With HSE03, we obtain for BaK2O7Ta2 in I4/mmm, #139 a calculated Eg (direct) of 3.583 eV.